Calculated properties

We ran r2SCAN on the (0001) face of rhombohedral Ag4 Sc1 Sn3 Te8 [R3̄m] and found that its surface energy γ is 0.33 J m-2.
When the (101) face of orthorhombic Al1 Ba1 La1 O4 [P2₁2₁2₁] is calculated with r2SCAN, the surface energy γ is 1.10 J m-2.
We ran r2SCAN on the (120) face of orthorhombic Mo3 Tc1 V4 [Pmmm] and found that its surface energy γ is 2.93 J m-2.
When the (101̄) face of monoclinic O8 Sn1 Ti3 [P2] is calculated with r2SCAN, the surface energy γ is 1.36 J m-2.